monoclinic CaAu<sub>2</sub>Ga<sub>3</sub> (C2/m, No. 12)
functional: DFT (r2SCAN)
resistivity times mean free path along worst axis: 25.7 ×10⁻¹⁶ Ω m²

tetragonal Sc<sub>2</sub>ZrZn (P4mm, No. 99)
functional: DFT (r2SCAN)
resistivity times mean free path along worst axis: 134 ×10⁻¹⁶ Ω m²

Ca2CuSi (Amm2)
functional: DFT (r2SCAN)
resistivity times mean free path along worst axis: 36.6 ×10⁻¹⁶ Ω m²

rhombohedral BaPd<sub>6</sub>Ga<sub>12</sub> (R-3m, No. 166)
functional: DFT (r2SCAN)
resistivity times mean free path along worst axis: 34.6 ×10⁻¹⁶ Ω m²